First-principles data

formula  symmetry  functional  net spin moment [μB/atom]
SrPtH3  Pm-3m  GGA-PBEsol  0.00
SrPbS₂  #166  r2SCAN meta-GGA  0.00
Na₃AsS₃ (sodium thioarsenite)  #198  r2SCAN meta-GGA  0.00
PbSnF₄ (lead tin fluoride)  #39  r²SCAN+rVV10  0.00